Calculated properties

Formula  Symmetry  Theory  Mean Bader charge (Y) [e]  Mean Bader charge (Pt) [e]  Mean Bader charge (Al) [e]  Mean Bader charge (Si) [e]
Y2Pt4Al3Si  P-4m2  r2SCAN meta-GGA  1.81  -2.49  1.92  0.58